DFT results

transition-state theory on optB88-vdW//r2SCAN+rVV10 run on bare W(110), reaction [C6H5N]H* + Ta(NtBu)(NMe2)3 → [C6H5N]Ta(NtBu)(NMe2)2* + HNMe2 (Ta(NtBu)(NMe2)3 = (tert-butylimido)tris(dimethylamido)tantalum) at a full inhibitor layer of aniline (bound by aniline → C6H6N* + ½ H2; 2.7 per nm²), less one molecule per cell,, 1.48 nm² cell, gas at 10 Pa (remark: not checked against measurements; from a constrained structure, not a true saddle; its electronic state is in doubt; with estimated vibrations) finished: log10 k_fwd (k_fwd in s⁻¹, adsorbed reactant) at 250 °C = 3.3
transition-state theory on ωB97M-V//r2SCAN+rVV10 run on amorphous SiO2 surface bearing 4.1 OH groups per nm², reaction Ru(tmm)(CO)3 → Ru(tmm)(CO)2* + CO (Ru(tmm)(CO)3 = tricarbonyl(trimethylenemethane)ruthenium) at a full inhibitor layer of 1,3-diisopropylimidazol-2-ylidene (bound by IiPr + H* → C9H17N2*; 0.7 per nm²), 10 Pa gas pressure, 1.45 nm² cell (remark: not checked against measurements; an unconfirmed saddle; one patch of a glass that a learned potential made; the slab has a lower form; with estimated vibrations) finished: log10 k_fwd (k_fwd in s⁻¹, adsorbed reactant) at 250 °C = -4.3